Simulation summary

## orthorhombic CoFe$_2$Ge$_8$Ni [Immm], -1.6% biaxial strain parallel to (010)
r2SCAN meta-GGA results
net magnetic moment: 0.1 μB/atom

## Cs2CrClBr5 [I4mm], spins alternating (101) planes
MGGAC results
net magnetic moment: 0.0 μB/atom

## tetragonal BaCrLi$_2$O$_4$ [I-42m], ↑↑↓↓ spin order
DFT (PBEsol) results
net magnetic moment: 0.0 μB/atom

## orthorhombic Fe$_3$O$_5$Sr$_2$ [Cmmm], ferromagnetic order
DFT (PBEsol) results
net magnetic moment: 0.9 μB/atom

## rhombohedral AlCo$_4$Hf$_3$ [R-3m]
v2-sregTM results
net magnetic moment: 0.4 μB/atom

## tetragonal Al$_2$IrMn$_2$PtRu$_2$ [P-4m2]
DFT-LDA results
net magnetic moment: 0.9 μB/atom

## trigonal ordered VSnS$_{3.5}$Se$_{0.5}$ [P3m1], using the Nb$_2$Sn$_2$S$_7$Se cell parameters
r2SCAN meta-GGA results
net magnetic moment: 0.2 μB/atom

## monoclinic FeGe$_2$SeTe$_2$ [C2/m]
TM results
remark: doubtful: the cell's symmetry or starting geometry may have kept it from a lower structure
net magnetic moment: 0.0 μB/atom

## triclinic CoLu$_4$O$_{12}$Sc$_2$ [P1]
HSE12s results
net magnetic moment: 0.2 μB/atom

## tetragonal AuMn$_2$RuSb$_2$ [P-4m2], +2% [110] uniaxial strain
rMS-RPBEl results
net magnetic moment: 1.3 μB/atom

## trigonal Mo$_2$Se$_6$Ti [P-31m], using the Zr$_2$TiSe$_6$ cell parameters
SCAN+rVV10 results
net magnetic moment: 0.4 μB/atom

## MnCo2B4 [Immm], spins 90° spiral
HSE06 hybrid DFT results
net magnetic moment: 0.0 μB/atom

## Ir2Co2NiAl5 [C2/m]
DFT (PBEsol) results
net magnetic moment: 0.1 μB/atom

## monoclinic C$_{12}$H$_{20}$CoN$_2$O$_{12}$ [C2/m], 1 GPa
r²SCAN+rVV10 results
net magnetic moment: 0.1 μB/atom

## orthorhombic Co$_2$NiO$_4$Si [Fmm2]
HSE06 hybrid DFT results
net magnetic moment: 0.8 μB/atom

## tetragonal DyMoO$_4$ [I4$_1$/amd]
r2SCAN meta-GGA results
net magnetic moment: 0.9 μB/atom